{"compound": "Hf2N (dihafnium nitride)", "space_group": "Pnnm", "method": "MS0", "electronic DOS in a window of about ±0.2 eV centered on the Fermi energy [states/eV per atom]": 0.435}
{"compound": "Li1 Nb1 O6 Sc2", "space_group": "R3", "system": "+4.5% biaxial strain in the (0001) plane, other dimensions held", "method": "LDA", "E(ε) − E(0) [meV per atom]": 47.05, "direction-averaged in-plane stress σip (positive for tension) [GPa]": 13.90}
{"compound": "Hf2ZnN", "space_group": "P63/mmc", "system": "at 4.5 GPa", "method": "r2SCAN+SOC", "electronic DOS in a window of about ±0.2 eV centered on the Fermi energy [states/eV per atom]": 0.374}
{"compound": "Ca1 Mg1 O6 W1 Zn1", "space_group": "R3", "method": "PET-OMAD-S (machine-learned potential)", "bulk modulus B0 [GPa]": 137}
{"compound": "TiSiC2", "space_group": "R3m", "system": "+0.5% uniaxial strain along [0001]", "method": "sX-LDA", "calculated band gap [eV]": 1.77}
{"compound": "CsRb2InBr3Cl", "space_group": "Pm", "system": "+1.6% biaxial strain in the (001) plane, other dimensions held", "method": "sX-LDA", "calculated minimum direct band gap [eV]": 3.732}
{"compound": "ordered SnS1.25Te0.75", "space_group": "P3m1", "method": "r2SCAN+D3(BJ)", "electronic DOS in a window of about ±0.4 eV centered on the Fermi energy [states/eV per atom]": 0.234, "Hill-averaged shear modulus GH [GPa]": 15.74, "Young's modulus E in the Hill approximation [GPa]": 40.37, "elastic stiffness constant C11 [GPa]": 91.20, "elastic stiffness constant C12 [GPa]": 38.66, "elastic stiffness constant C13 [GPa]": 11.73}
{"compound": "Al5 Ir1 Ni2 Ru2", "space_group": "P4mm", "system": "-3% uniaxial strain along [100]", "method": "GGA-PBEsol", "resistivity ρ at 300 K [μΩ·cm]": 12.2}